Calculated properties

Formula	Symmetry	Case	Theory	Distance between the film's outermost nuclei other than H [Å]	Shortest distance between two atoms other than H [Å]
trigonal ordered Si0.5Ge0.5(11-20) surface	#164	7.9 Å film, hydrogen-capped	DFT-PBE	6.001	2.364
diamond cubic Si	Fd-3m	(110) surface, 5.8 Å film, hydrogen-capped	DFT-PBEsol	3.811	2.343